Simulation summary

Hf1 N8 Sc5 Ta1 in #71, (001) face | r2SCAN meta-GGA | surface energy γ 1.3 J/m²
Rb2HgH4 in Cmcm | r2SCANh | calculated lowest direct bandgap 4.17 eV | calculated electronic band gap E_g with SOC included 4.13 eV | calculated density 4.13 g cm⁻³
Al3 Ir1 Lu2 in #194, (112̄0) face | r2SCAN meta-GGA | work function φ 3.7 eV
Cu1 Ni1 Zn2 in #123, (103) face, without spin polarization | r2SCAN meta-GGA (remark: perhaps lowered by a distortion) | surface energy γ 1.4 J/m²
Ge1 Pt6 Rh1 in #225 | r2SCAN, harmonic | lowest zone-centre optical mode frequency calculated with r2SCAN (negative if imaginary) -17 cm^-1 | r2SCAN frequency of the highest-lying Γ phonon before the LO-TO correction 210 cm^-1 | lowest r2SCAN phonon frequency at zone-boundary points q = G/2 (negative if imaginary) 26 cm^-1 | wavenumber of the largest imaginary mode at the r²SCAN level (written as negative, 0 if absent) -17 cm^-1 | maximum phonon frequency (r2SCAN) 210 cm^-1
Li1 Rh1 S1 Se1 in #160 | r2SCAN meta-GGA | calculated bandgap 1.0 eV
AlNb3O6 in P6322 | r2SCAN meta-GGA | calculated density 6.08 g cm⁻³ | formation energy ΔE_cp relative to the most competing phases 62 meV/atom | atomisation energy per atom 6.70 eV/atom
La1 Li2 O7 Os2 in #36, (100) face | r2SCAN meta-GGA | surface energy γ 0.8 J/m²